Calculated properties

Crystal	Symmetry	System	Functional	Remark	Result
TiSi	Pnma	free-standing 0.48 nm diameter [001] nanowire, 6 atoms per unit cell, composition Ti3Si3, T = 300 K, transport along the wire axis	r2SCAN	not checked against measurements; partly reconstructed from the ideal cut; magnetic here, unlike the bulk, perhaps spuriously; functionals differ widely on its moments	ballistic conductance for a Fermi level shift of -0.2 eV 0.980 G₀; ballistic conductance for a Fermi level shift of -0.1 eV 1.00 G₀; ballistic conductance for a Fermi level shift of +0.1 eV 1.18 G₀; ballistic conductance for a Fermi level shift of +0.2 eV 1.74 G₀
polar orthorhombic (Pca21) HfO2 with Lu on 6.25% of the cation sites and Nb on 6.25% of the cation sites	-	at zero stress, single quasirandom Hf28Lu2Nb2O64 supercell without domain walls, tensor axes: 1 long axis, 3 along P (P = 0 in fluorite)	HSE06	not checked against measurements	C11 358 GPa; C22 411 GPa; C33 404 GPa; C23 130 GPa; C13 101 GPa; C12 135 GPa
reaction Mo(CH2CHCH2)Cp(CO)2* → Mo(CH2CHCH2)(CO)2* + (Cp)* on Mo(110) precovered with 1.7 CH2CHCH2 per nm²	-	periodic surface cell of 1.75 square nanometres	harmonic transition-state theory on RPBE//rev-vdW-DF2	a lower path may have been missed; only an estimate, as no saddle converged; may be too fast, as any rise to the separated fragments isn't counted; DFT didn't follow the whole path	log10(s_r) at 300 °C, with s_r the reactive sticking coefficient without blocking by the layer -12.9
gas-phase dissociation TeCl(SMe)⁺ → TeCl⁺ + SMe	-	-	ωB97M-V//ωB97X-D3(BJ)	not checked against measurements	0 K dissociation energy 2.71 eV
gaseous WO2(OMe)2	-	name: dimethoxodioxotungsten	ωB97M-V//ωB97X-D3(BJ)	-	W 5d contribution to the orbital occupied by the extra electron at the optimized anion geometry 64 %; O 2p contribution to the orbital occupied by the extra electron at the optimized anion geometry 18 %; W 6s contribution to the orbital occupied by the extra electron at the optimized anion geometry 10 %; excess-electron MO fraction outside the free atoms' occupied AO shells (optimized anion) 4 %; rms radius of the anion orbital holding the extra electron after geometry relaxation 1.6 Å
reaction Ru(Me-amd)(CO)2* → Ru(Me-amd)(CO)* + CO* on Ru(0001)	-	Me-amd: N,N'-dimethylacetamidinate	harmonic transition-state theory on optB88-vdW//rev-vdW-DF2	the same calculation in rev-vdW-DF2 missed its lab check on barriers	log10 of the forward rate constant in s⁻¹ at 200 °C 8.4; log10 of the forward rate constant in s⁻¹ at 300 °C 9.3; log10 of the forward rate constant in s⁻¹ at 400 °C 9.9; log10 of the reverse reaction rate per site in s⁻¹ at unit coverages and 300 °C 6.5
hydrogen-terminated silicon (111) surface (one H per topmost atom) after uptake of 1.7 HF per square nanometer	-	recoil ejection of SiHF2 from the surface, 4.473 eV center-of-mass recoil of SiHF2 along the outward normal, with its Si atom 0.65 Å below the highest atom and 1 Si-Si bond to the substrate, cell area 1.15 nm², T = 0 K, one trajectory	r2SCAN molecular dynamics	-	largest slab-atom displacement at the moment the ejected SiHF2 comes clear 0.49 Å
amorphous-phase Ir65Al35	-	amorphized by a melt-quench cycle	r2SCAN on PBEsol geometries	a learned potential made the glass	rough fraction of the site-projected N(E_F) on Ir sites 98 %; rough fraction of the site-projected N(E_F) on Al sites 2 %
a-Al2O3 with a surface OH coverage of 7.2 per nm²	-	Mo(C6H6)2 adsorbed on a full inhibitor layer of acetic acid (bound by AcOH + OH* → C2H3O2* + H2O; 5.4 per nm²), less one molecule per cell,, 1.11 nm² periodic slab model	transition-state theory on rev-vdW-DF2//r2SCAN+rVV10	not checked against measurements; a structure isn't fully relaxed; one patch of a glass that a learned potential made; the reference layer relaxed to a lower form; the slab has a lower form; with estimated vibrations	molecular desorption activation energy from the local Arrhenius slope at 250 °C 0.51 eV; lg(k_des/s⁻¹), molecular desorption, T = 150 °C 10.4; lg(k_des/s⁻¹), molecular desorption, T = 250 °C 11.6; lg(k_des/s⁻¹), molecular desorption, T = 350 °C 12.3
gaseous WCl5(C2H4)⁻	-	triplet, anion of: pentachloro(ethylene)tungsten	B2GP-PLYP-D3(BJ)//ωB97X-D3(BJ)	the singlet is spin-contaminated, so the true gap may differ much	S–T gap E_singlet − E_triplet (without ZPVE) 0.16 eV
a-InGaZnO (In:Ga:Zn = 3:1:2)	-	Zn atom (bonded to 5 O; 3.73 Å from the defect) at an O vacancy (charge 0; the missing O was bonded to 2 In, 1 Ga and 1 Zn; nearest metals In at 1.5 Å, In at 1.7 Å, Ga at 2.3 Å, Zn at 2.9 Å and Ga at 3.4 Å)	r2SCAN	such values missed their lab check; a learned potential made the glass; includes a lasting rearrangement of the glass	C_Q(⁶⁷Zn) 14.6 MHz; quadrupole asymmetry parameter η 0.10
gas-phase dissociative electron attachment e⁻ + GeMe(NH2)3 → Ge(NH2)3⁻ + CH3	-	-	ωB97M-V//ωB97X-D3(BJ)	not checked against measurements	thermochemical threshold E_th(0 K) 1.79 eV